When HfSi3O8 in C2/m (+0.75% shear, axes [010] and [100]) is calculated with SevenNet-l3i5 (machine-learned potential), the strain energy E_s is 0.263 meV/atom and the τ is 1.238 GPa.
We ran DFT-LDA on ZrGeO4 (zirconium orthogermanate) in I-4m2 ((110) in-plane biaxial strain of +3%) and found that its lowest ω_opt(Γ) (< 0 if imaginary) is 151.5 cm^-1, its orientationally averaged electronic relative permittivity ε_r,∞ is 4.457 and its long-wavelength index of refraction (isotropic average) is 2.111.
When SnSe2 (tin(IV) selenide) in P-3m1 (lattice parameters set to SnS2 values) is calculated with PBE+D3(BJ), the mean NN distance is 2.669 Å and the mean distance between the selenium site and the 3 closest atoms is 2.669 Å.
When AlAg6Sb in Pmm2 ([010] axis strained uniaxially by -1%) is calculated with PET-OMAD-S (machine-learned potential), the strain energy E_s is 0.360 meV/atom and the uniaxial stress (tension positive) is -0.659 GPa.
When W2Mo2S7Se in P3m1 is calculated with r2SCAN+D3(BJ), the lattice constant a is 3.185 Å, the cell parameter along the c axis is 24.89 Å, the volumetric mass density is 6.555 g/cm^3, the mean NN distance is 2.414 Å, the shortest center-to-vertex distance in the S coordination polyhedron is 2.401 Å and the longest S bond length in the first coordination shell is 2.409 Å.
We ran WC on Cs2PbGeBr6 in Fm-3m and found that its computed E_g is 0.88 eV.
We ran r2SCAN meta-GGA on Nb2ZrBa3O9 in P4/mmm and found that its volumetric mass density is 6.521 g/cm^3, its mean NN distance is 2.227 Å, its lattice constant a is 4.130 Å, its cell parameter along the c axis is 12.43 Å and its mean distance between the niobium site and the 6 closest atoms is 2.058 Å.
We ran MEAM (force field) on L10 FePt in P4/mmm (+1.5% biaxial strain in the (001) plane) (remark: without LO-TO splitting) and found that its top zone-centre optical mode is 231 cm^-1.